First-principles data

crystal; case; functional; remark; result
H_O (one H on an O site) in amorphous In-Ga-Zn oxide with In:Ga:Zn = 4:1:1; mean value over the sites; HSE06 (relaxed in HSE06); "a learned potential made the glass; not checked against measurements; leaves out levels buried in the valence band, so may be too shallow; some of its traps are shallow in r2SCAN, and may ionise in a larger cell"; filled KS defect level vs. CBM, q = -1 -0.81 eV
the reaction Zn(C2H5)(dmap)* → Zn(dmap)* + C2H5* on Cu(111); dmap: 1-dimethylamino-2-propoxide; harmonic transition-state theory on RPBE//rev-vdW-DF2; -; "log10 of the reverse rate constant in s⁻¹ at 300 °C, per site at unit coverages 7.3; log10 of the probability of reaction per surface impingement from the gas at 300 °C -12.9"